Computed values

We ran optB88-vdW on the (11-20) surface of Pd3Pt (P-6m2) (thickness t = 4.1 Å) and found that its workfunction is 5.0 eV.
When the (110) surface of FeCo2 (C2/m) (10.2 Å film) is calculated with HSE, the workfunction is 4.0 eV.
We ran GGA-PBEsol on a slab cut parallel to the (110) plane of AlGd (roughly 8 Å in thickness, outermost Al sites occupied by Ga) and found that its workfunction is 3.4 eV.
When the (100) surface of Cu2YbSi2 (I4/mmm) (thickness t = 5.9 Å) is calculated with r²SCAN, the workfunction is 4.2 eV.
When a slab cut parallel to the (100) plane of Ga2Pt2Ba (roughly 9 Å in thickness, outermost Ga sites occupied by Sn) is calculated with HSE, the workfunction is 3.4 eV.
We ran vdW-DF on the (010) surface of GaZn5Ca6 (Cmmm) (thickness t = 15.3 Å) and found that its workfunction is 2.0 eV.
We ran HSE on the (100) surface of SnGaZnSb3 (Imm2) (thickness t = 8.8 Å) and found that its workfunction is 4.7 eV.
We ran r2SCAN+SOC on the (110) surface of Ga5Zr3 (Cmcm) (thickness t = 11.0 Å) and found that its workfunction is 4.2 eV.
When I at the Se position (I_Se) (site 3 of 3) in a sheet of PtVSe3Te (16.7% I substitution) is calculated with N12-SX (remark: doubtful: this k-mesh is coarse for a metal), the workfunction is 4.5 eV.
When the (11-20) surface of VTaB4 (P6/mmm) (thickness t = 9.1 Å) is calculated with LDA, the workfunction is 5.2 eV.
When a slab cut parallel to the (110) plane of In2Pd3Sb (thickness ≈ 12 Å, indices referred to the ordered cell, Tl substituted for the outermost In) is calculated with MS-PBEl, the workfunction is 4.2 eV.
We ran GGA-PBEsol on the (11-20) surface of AlCu3Ag4 (R3m) (thickness t = 7.0 Å) and found that its workfunction is 4.3 eV.
We ran r²SCAN on a slab cut parallel to the (100) plane of Mo2WTa3 (ca. 9 Å thick, in the ordered crystal's own setting) and found that its workfunction is 4.8 eV.
When the (010) surface of W2VGeSi5 (Fmm2) (thickness t = 6.8 Å) is calculated with HSE, the workfunction is 4.5 eV.
We ran rev-vdW-DF2 on the (101) surface of Sn4AgPd (P4/mmm) (thickness t = 7.6 Å) and found that its workfunction is 4.3 eV.
We ran vdW-DF3-opt2 on a sheet of Ti2PS2 (R-3m) (3 layers) and found that its workfunction is 5.8 eV.